* clean Co(0001), surface Co atom (bonded to 9 Co, and to Cl and Hf of the adsorbate; 0.1 Å above the adsorbate-free surface's top heavy atom) beside the adsorbed product of the step HfCl4 → HfCl3* + Cl*, surface concentration Γ = 1.19 nm⁻²: r2SCAN on r2SCAN+rVV10 geometries (remark: the product may have lower forms) Bader charge of Co (ground state) 0.08 e, Bader charge of Co (with the core hole, counting its charge) -0.03 e, local spin moment of Co (ground state) 1.86 μB, local spin moment of Co (with the core hole) 0.52 μB